r²SCAN+rVV10 predicts that BiMe3 adsorbed on α-cristobalite SiO2(101) with 4.9 single silanols per nm² (molecular adsorbate, areal density 0.61 nm⁻²) (remark: this method missed its lab check) has an adsorption energy, defined as E(adsorbate/surface) − E(surface) − E(free adsorbate) of -0.48 eV.

DFT-r2SCAN predicts that an O atom (bonded to 2 In and 1 Ga; 3.21 Å from the defect) at an O vacancy holding one H (charge +1; as H on metal; the missing O was bonded to 3 In; nearest metals In at 2.0 Å, In at 2.2 Å, In at 2.5 Å, Ga at 3.4 Å and In at 3.4 Å) in amorphous InGaO_x (In/Ga = 1/1) (remark: such values missed their lab check; a learned potential made the glass) has a ¹⁷O QCC (C_Q) of 3.44 MHz and a quadrupolar asymmetry of 0.74.

PBEsol ΔSCF on r²SCAN geometries predicts that Ru on Ga's site in zinc-blende GaAs (F-43m) (charge +1, atom: Ga with 4 As at 2.45 to 2.50 Å, 4.0 Å from the defect) (remark: such values missed their lab check, which had only other elements; one k-point can split like atoms by about 0.3 eV) has a Ga 2p XPS chemical shift relative to the defect-free host of 0.12 eV.

r²SCAN+rVV10 predicts that polar orthorhombic (space group No. 29) ZrO2 co-substituted with Y (3.12% of cation sites) and Ga (3.12% of cation sites) plus compensating O-site vacancies (1.56% of O sites) (fully relaxed (zero stress), one Zr30YGaO63 SQS realization, single ferroelectric domain, Voigt axes 1 ∥ long lattice vector and 3 ∥ P counted from fluorite) has a piezoelectric tensor component e33 at fixed internal coordinates of 0.62 C/m², an internal-strain contribution to the piezoelectric constant e33 of -1.97 C/m² and a C33 at fixed internal atomic coordinates of 426 GPa.

DFT-r2SCAN gives F on O's site in a stack of amorphous Ta2O5 between TiN(001) electrodes with 5.2 more O per nm² (2.0 Å from the electrode's outer plane at interface 1, at a site bonded to 1 Ta + 1 Ti, 8.6×10¹³ per cm²) (remark: one site in one model) a Bader electron transfer from the defect to the electrode of 0.35, a minimum bond length at the F atom (F–Ta bond) of 1.99 Å and a Bader charge on F of -0.76 e.

r²SCAN+rVV10 gives a Pbcn Hf0.5Zr0.5O2 (111) slab in vacuum (5 cation layers) (hkl relative to a 4.9 Å × 5.7 Å × 5.2 Å cell, alternating Hf and Zr cation planes, each surface covered with 4 H2O per 48 Å² cell) (remark: not checked against measurements; some molecules are loosely bound and turn easily; sensitive to the arrangement of H) a mean bond distance of OH bridging 2 cations on the side with the lower vacuum level of 2.14 Å, an atoms-in-molecules (AIM) charge averaged over OH species bonded to 2 cations on the face with the lower-lying vacuum level of -0.69 e, a mean Bader charge of H2O bound to no cations (at the face with the lower vacuum level) of 0.00 e, a mean bond length of H2O with 1 nearest-neighbour cation at the face of lower vacuum energy of 2.29 Å and a mean Bader charge on H2O coordinated to 1 cation on the lower-vacuum-level side of 0.00 e.

RPBE gives D022 Ni3V (remark: not checked against measurements) a ħ²ω_p² (Drude, E ∥ a) of 13.5 eV² and a (ħω_p,c)² of 13.2 eV².

scalar-relativistic r²SCAN predicts that an isolated system of one neutral oxygen atom and one neutral nickel atom (positive sign corresponds to δ+ on Ni, lowest electronic state obtained) has a dipole moment at a separation of 0.4 Å of -0.79 D, a dipole moment at a separation of 0.45 Å of -1.84 D, a dipole moment at a separation of 0.5 Å of -2.33 D, a dipole moment at a separation of 0.6 Å of -2.93 D, a dipole moment at a separation of 0.7 Å of -1.04 D and a dipole moment at a separation of 0.8 Å of -1.05 D.